{"formula": "Mo(C₆H₆)₂(g) = Mo(s) + 2 C₆H₆(g)", "xc": "CCSD(T) with measured sublimation enthalpies", "enthalpy of reaction at 298 K [eV]": -1.64}
{"formula": "reaction Ru(acac)2(CO)2(g) + 6 HCOOH(g) → Ru(s) + 18 CO(g) + 13 H2(g)", "case": "acac: acetylacetonate", "xc": "ωB97M(2) with measured sublimation enthalpies", "remark": "the same calculation in ωB97M-V missed its lab check", "enthalpy of reaction at 298 K [eV]": 14.88}
{"formula": "reaction between 1 mol of RhCl(CO)₂ gas and 1/3 mol of Al(CH₃)₃ gas giving 1 mol of solid Rh, 1/3 mol of AlCl₃ gas, 1/2 mol of C₂H₆ gas and 2 mol of CO gas", "xc": "ωB97M-V with measured sublimation enthalpies", "remark": "this method missed its lab check", "enthalpy of reaction at 298 K [eV]": -2.03}
{"formula": "reaction IrH(PF3)4(g) + 1/2 N2H4(g) → Ir(s) + 4 PF3(g) + NH3(g)", "xc": "ωB97M-V with measured sublimation enthalpies", "remark": "this method missed its lab check", "enthalpy of reaction at 298 K [eV]": 1.40}
{"formula": "the reaction Mo(CO)6(g) + Si2Cl6(g) + 3 H2(g) → MoSi2(s) + 6 CO(g) + 6 HCl(g)", "xc": "CCSD(T) with measured sublimation enthalpies and rev-vdW-DF2's formation energy of the solid", "enthalpy of reaction at 298 K [eV]": 5.19}
{"formula": "reaction 3 MoO2Br2(g) + 10 SiCl4(g) + 20 H2(g) → Mo3Si(s) + 3 SiBr2(g) + 6 SiO(g) + 40 HCl(g)", "xc": "ωB97M(2) with measured sublimation enthalpies and rev-vdW-DF2's formation energy of the solid", "remark": "the same calculation in ωB97M-V missed its lab check", "enthalpy of reaction at 298 K [eV]": 37.12}